1. BPSG dielectric containing three boron and two phosphorus atoms per 14 silicon atoms (represented by Si28B6P4O75), reaction B-O + CH3OH → B-OCH3 + H-O of one molecule with one B-O bond, for one 1.36 Å bond taken as typical, with O (linking 1 B and 1 Si at 139°) displaced from the attacked B (3-fold coordinated by O): transition-state theory on r2SCAN+rVV10 (remark: not checked against measurements; the glass is a bond-switching model; other bonds change too; includes the molecule's move from another atom, where it may react more easily; no tunnelling or back reaction) log10 of the prefactor in s⁻¹ (including the zero-point term, 25 °C) 14.9, log10 of the rate constant in s⁻¹ (once the molecule is beside the bond, 400 °C) 0.9, log10 of the prefactor in s⁻¹ (including the zero-point term, 400 °C) 13.6, log10 of the rate constant in s⁻¹ (once the molecule is beside the bond, 900 °C) 5.9, log10 of the prefactor in s⁻¹ (including the zero-point term, 900 °C) 13.3